First-principles data

According to SevenNet-l3i5 (machine-learned potential), orthorhombic TiZrHfN₃ [Imm2, #44] (-1.5% uniaxial deformation along [100]) has a mean atomic volume of 11.2 A^3/atom.